First-principles data

Task: estimate the r2SCAN ΔSCF on r2SCAN+rVV10 geometries result for a surface O atom (bonded to Si, and to V of the adsorbate; 0.3 Å below the adsorbate-free surface's top heavy atom) beside the adsorbed product of the step O-VO(OiPr)2* + H2O → O-V(OH)2(OiPr)2* (earlier: VO(OiPr)3 binds at O-H and loses OiPr as iPrOH) on silanol-terminated SiO2 (α-cristobalite, (101) face) with 4.9 single ≡Si–OH sites per nm² (adsorbate coverage of 0.61 per nm²) (remark: its lab check passed, but had no case like this; the product may have lower forms).
Answer: core-level O 1s binding energy (from the vacuum level of the adsorbate-free surface, calibrated to one measured line) 536.89 eV, core-level O 1s binding-energy shift (relative to the substrate's own line) -1.08 eV, initial-state part of the O 1s shift (relative to the substrate's own line) 0.04 eV and final-state (screening) part of the O 1s shift (relative to the substrate's own line) -1.12 eV

Task: estimate the HSE result for 1T-PtSe2 (monolayer, free-standing), defect: Si adatom (remark: the same atoms are lower as another defect; such values missed their lab check).
Answer: transition level above valence band (0/-1) 1.37 eV, transition level below conduction band (0/-1) 0.61 eV and transition level relative to the vacuum level (0/-1) -4.76 eV

Q: What does LAK on r2SCAN geometries give for an O atom (bonded to 1 In, 1 Ga and 2 Zn; 3.27 Å from the defect) at interstitial H (charge -1; as a hydroxyl; nearest metals Zn at 2.3 Å, In at 2.6 Å, Ga at 2.8 Å, In at 2.9 Å and Zn at 3.0 Å) in In-Ga-Zn oxide (amorphous, 5:1:3 metal atomic ratio) (remark: such values missed their lab check; a learned potential made the glass; it may ionize in a larger cell; metals trap two of the electrons, and in HSE06 such forms are almost never as stable as charge +1)?
A: The quadrupole coupling C_Q of ¹⁷O is 3.29 MHz.

Task: estimate the HSE result for Li on Ga's site next to Sc on Ga's site in wurtzite GaN (P63mc) (charge -1, spin 1/2, about C1 symmetry, nucleus: Li with 4 N at 1.95 to 2.36 Å, part of the defect, 2.36 Å from the atom with the most spin).
Answer: principal ⁷Li hyperfine value (smallest in size) -0.19 MHz, principal ⁷Li hyperfine value (middle in size) -8.65 MHz and principal ⁷Li hyperfine value (largest in size) -8.78 MHz

Q: What does r2SCAN + transition-state theory with a kT/h prefactor give for a near-interface N dangling bond with mixed back bonds (two Ga, one Al) for SiO2 on polar-oriented Al0.25Ga0.75N (0.8 Å into the Al0.25Ga0.75N from interface 2, the N face, (000-1), of Al0.25Ga0.75N against SiO2, total charge 0, reaction: N-H + H′2 → N-H′ + HH′) (remark: one path at one site in one model; not checked against measurements)?
A: The log10 of the zero-point-corrected forward rate per second (at 125 °C) is -14.7, the log10 of the zero-point-corrected forward rate per second (at 400 °C) is -3.2, the log10 of the zero-point-corrected reverse rate per second (at 125 °C) is -14.7 and the log10 of the zero-point-corrected reverse rate per second (at 400 °C) is -3.2.

Task: estimate the r²SCAN result for an In atom (bonded to 6 O at 2.00 to 2.56 Å) in amorphous In-Ga oxide (In:Ga = 2:1) (defect-free, quenched sample 8) (remark: such values missed their lab check, which had only other elements; a learned potential made the glass).
Answer: quadrupole coupling C_Q of ¹¹⁵In -281 MHz and field-gradient asymmetry η 0.16

Task: estimate the HSE06 on r2SCAN geometries result for a Ga atom (bonded to 4 O at 1.81 to 1.89 Å) in In-Ga-Zn oxide (amorphous, 2:3:1 metal atomic ratio) (quenched sample no. 5, free of defects) (remark: such values missed their lab check; a learned potential made the glass; the sign means little, as η is near 1).
Answer: quadrupole coupling C_Q of ⁷¹Ga 22.0 MHz

Q: What does r2SCAN+rVV10 give for Pca2_1 HfO2:(La,Y) with 3.12% La and 3.12% Y on the cation sublattice and 1.56% charge-compensating V_O on the O sublattice (σ = 0, Hf30LaYO63 SQS (one configuration), monodomain, direction 1 = longest axis, direction 3 = +P defined from the fluorite structure) (remark: not checked against measurements)?
A: The elastic constant C44 is 94 GPa, the elastic constant C55 is 90 GPa and the elastic constant C66 is 126 GPa.

Task: estimate the ωB97M-V/SMD//B3LYP-D4 result for the aqueous cleavage of the Ge-O bond of GeH(GeH3)2-OH (a cluster model of germanium) by acid hydrolysis with H3O⁺ (plus 3 explicit H2O, etchant conc. 1 M, proceeding associatively) (remark: this method missed its lab check; rough, as its top isn't a saddle).
Answer: gas-phase electronic part of the Gibbs energy barrier at 25 °C -36.1 kJ/mol, continuum solvation part of the Gibbs energy barrier at 25 °C -0.9 kJ/mol, zero-point part of the Gibbs energy barrier at 25 °C 8.8 kJ/mol, thermal enthalpy part of the Gibbs energy barrier at 25 °C -0.3 kJ/mol and entropic (-TΔS) part of the Gibbs energy barrier at 25 °C 53.8 kJ/mol

Task: estimate the DD-PBE0 on HSE06 geometries result for a W substitutional on In (W_In) in IGZO (P2/m) (Ga and Zn ordered in rows, charge +1, spin 1, on the In site with 6 O at a mean 2.19 Å, about C2h symmetry, nucleus: W with 6 O at 2.02 to 2.13 Å, part of the defect and with the most spin) (remark: transition-metal guests' couplings missed their lab check; sensitive to the k-mesh; much of the isotropic part may be the PAW potential's error; the PAW potential made test molecules' isotropic parts too large; rough, as it's sensitive to the k-mesh; the orbital term is left out, and may be large; the isotropic part lacks core polarization).
Answer: isotropic ¹⁸³W hyperfine coupling a -136 MHz

Task: estimate the CCSD(T)//ωB97X-D3(BJ) result for the gas-phase ion-pair formation e⁻ + SeMe(NiPr2) → SeMe⁻ + NiPr2⁺ (rearranged) + e⁻ (remark: not checked against measurements).
Answer: thermochemical threshold energy at 0 K 4.97 eV

Q: What does HSE give for Be on Si's site next to interstitial F in 4H-SiC (P63mc) (4H polytype, charge 0, spin 1/2, on the hexagonal site of Si, about Cs symmetry, nucleus: Si with 4 C at 1.85 to 1.91 Å, 1.85 Å from the atom with the most spin, mean of 2 alike) (remark: the isotropic part lacks core polarization)?
A: The isotropic ²⁹Si hyperfine coupling a is 30.1 MHz and the axial ²⁹Si hyperfine coupling b (A∥ = a + 2b) is 0.54 MHz.